formula & symmetry & case & method & result \\
\hline
Sr2CaPt4Ga3 & No. 115 & neutral vacant Sr site (Vac_Sr), 30 atoms per supercell & r2SCAN & average outward displacement of the defect's nearest neighbors 0.040 angstrom; maximum host-atom displacement 0.777 angstrom \\
Mo2S2SeTe & - & As on the S site (As_S) (site 2 of 2) in a sheet, x_As = 12.5% & GW (G0W0@r2SCAN) & calculated largest Eg near the Fermi energy 1.264 eV \\